First-principles data

Q: What does HSE06 hybrid DFT give for the (100) surface plane of TaRhSi (tantalum rhodium silicide) (Pnma, orthorhombic) (film 9.5 angstroms in thickness)?
A: The work function is 4.74 eV.

Task: estimate the optB86b-vdW result for the Y-Pt-Ni compound Y3Pt2Ni (P4/mmm, tetragonal) (remark: doubtful: it includes the strain energy of another functional's geometry).
Answer: energy of formation -0.96 eV per atom

Task: estimate the GGA-PBEsol result for a neutral V vacancy in Tl2VF6 (Fm-3m) (36-atom cell, from the pure elements) (remark: doubtful).
Answer: defect formation energy 8.30 eV

Task: estimate the rev-vdW-DF2 result for the (110) surface plane of Mg-Au-Zn compound Mg3Au4Zn (P4/mmm, tetragonal) (film 11.5 angstroms in thickness).
Answer: work function 4.55 eV

Task: estimate the r2SCAN meta-GGA result for the W-Co compound WCo (P63/mmc, hexagonal).
Answer: calculated band gap 0.00 eV

Task: estimate the HSE06 hybrid DFT result for neutral V_Si (site 2 of 2) in W2TiSi2C5 (R3m, rhombohedral) (simulation box of 40 atoms).
Answer: density of states within about 0.4 eV of the Fermi level 0.238 states/eV per atom

Task: estimate the r2SCAN meta-GGA result for YScCS(11-20) surface (R3m, rhombohedral) (film 8.9 angstroms in thickness).
Answer: ionization potential 3.34 eV

Q: What does r2SCAN+rVV10 give for the (010) surface plane of WAlO4 (tungsten aluminum oxide) (Cmmm, orthorhombic) (film 13.3 angstroms in thickness)?
A: The density of states within about 0.2 eV of the Fermi level is 0.307 states/eV per atom.